Calculated properties

Task: estimate the PBEsol on r2SCAN+rVV10 geometries result for Ta substituting for Ga at the 180° domain wall on (101̄0) in wurtzite GaN (inversion boundary IDB* with zigzag structure, defect with q = +2, periodic wall area 99 Å² per defect, wall moved without bending) (remark: not checked against measurements; uncorrected for its images' field, which can attract the wall).
Answer: migration barrier for the domain-wall step through the defect, easier direction 2.570 eV, energy barrier for the DW to step through the point defect, hard direction of motion 2.770 eV, Ea for domain-wall motion past the defect (overall, easy direction) 3.504 eV and overall DW propagation barrier across the defect site (harder direction) 3.552 eV